First-principles data

As1 Fe2 La1 N1 in No. 63
functional: PBEsol
volume: 14 Å³/atom

Cs4Bi2O5 in Cm
functional: SCAN+rVV10
remark: doubtful: it includes the strain energy of another functional's geometry
E_form: -1.5 eV/atom

Ba3V2O8 in R-3m, Zr substituting for Ba (6-fold site), 8.33% Zr
functional: r2SCAN
remark: doubtful: the cell's symmetry or starting geometry may have kept it from a lower structure
highest spin magnetic moment among all atomic sites: 0.223 μ_B

cubic antiperovskite rubidium auride oxide, neutral point defect Ar_i, 40-atom supercell, elemental reference states
functional: r2SCAN
defect formation energy: 0.7 eV

GdAlO3 perovskite in Pnma, Cd substituting for Al, 25% Cd
functional: PBEsol
remark: doubtful: the run may have ended in a false, metastable or unconverged electronic or spin state
total magnetic moment per cell: 29 μ_B

Ge1 Nb1 Ta1 in No. 62
functional: r2SCAN
density of states N(E) averaged over approximately EF ± 0.4 eV: 0.361 states/eV per atom

Ba1 Fe1 P2 Rh1 in No. 119
functional: PBEsol+DMFT
calculated band gap Eg: 0.0 eV

La2 Ni2 Sn1 in No. 127
functional: PBEsol
density of states N(E) averaged over approximately EF ± 0.2 eV: 0.735 states/eV per atom
isotropic shear modulus μ (Hill approximation): 31.22 GPa
E_Hill: 82.80 GPa
elastic stiffness c11: 107.5 GPa
elastic stiffness c12: 59.03 GPa
elastic stiffness c13: 68.40 GPa

2H-copper(I) aluminate in No. 194, point defect S_O, 1 in every 16 substituted
functional: PBEsol
calculated largest energy gap near the Fermi level: 1.901 eV
calculated HOMO-LUMO gap: 1.901 eV

Nb4Mo in I4/m, (101) surface, 8.8 Å film
functional: r2SCAN
density of states N(E) averaged over approximately EF ± 0.2 eV: 1.052 states/eV per atom

Cu2 Na2 P1 Rb2 Sb1 in No. 6
functional: r2SCAN
remark: doubtful: the cell and its end members may not have kept one structure
E_mix (ref. RbNaCuP and RbNaCuSb, both P21/m): 2.321 meV/atom

Ba2 Mo1 O6 Zr1 in No. 139, neutral point defect V_O, periodic cell with 30 atoms
functional: r2SCAN
density of states N(E) averaged over approximately EF ± 0.4 eV: 0.230 states/eV per atom
degree of spin polarisation around EF: 91.65 %
highest spin magnetic moment among all atomic sites: 1.470 μ_B

Fe2 O6 Sc1 Sn1 in No. 146, point defect Sb_Sn, 1 in every 4 substituted
functional: HSE03
highest spin magnetic moment among all atomic sites: 4.105 μ_B

(100) Cu5 Mg1 surface in No. 12, thickness t = 11.6 Å
functional: PBEsol
density of states N(E) averaged over approximately EF ± 0.2 eV: 0.356 states/eV per atom

In2 Mg3 O8 Sn1 in No. 8
functional: r2SCAN
lattice parameter a: 17.32 Å
lattice parameter b: 3.407 Å
c: 5.888 Å

(101) Cu3 Sc1 Y2 surface in No. 123, thickness t = 12.7 Å
functional: PBEsol
density of states N(E) averaged over approximately EF ± 0.2 eV: 0.706 states/eV per atom

Mg2 Pb2 S5 Sn1 in No. 12, point defect Ag_Mg, 1 in every 6 substituted
functional: r2SCAN
calculated largest energy gap near the Fermi level: 0.489 eV
calculated HOMO-LUMO gap: 0.000 eV

(100) Ag2 S1 Te1 surface in No. 36, thickness t = 6.7 Å
functional: HSE06
remark: doubtful: it includes the strain energy of another functional's geometry
surface formation energy: 0.2 J/m²

(11-20) Ag1 Cu1 surface in No. 166, thickness t = 4.1 Å
functional: r2SCAN
surface formation energy: 1.2 J/m²

Li1 S2 Sn1 in No. 166, neutral point defect V_Li, periodic cell with 28 atoms
functional: MS2
density of states N(E) averaged over approximately EF ± 0.4 eV: 0.348 states/eV per atom

Br1 Cl5 Mn1 Rb2 in No. 107
functional: PBEsol+DMFT
highest long-lived on-site d-electron moment in the paramagnetic (PM) phase: 3.280 μ_B
largest equal-time local magnetic moment of any d shell: 3.488 μ_B

InGa5N5Sb in P3m1, neutral F interstitial, 36-atom cell
functional: SOGGA
density of states N(E) averaged over approximately EF ± 0.4 eV: 0.098 states/eV per atom

LaAg2Sn in P63/mmc, (11-20) surface, 11.9 Å film
functional: HSE12
density of states N(E) averaged over approximately EF ± 0.2 eV: 0.502 states/eV per atom

(010) Cd2 Pb1 Se3 surface in No. 15, thickness t = 6.2 Å
functional: HSE12
ionization potential: 5.0 eV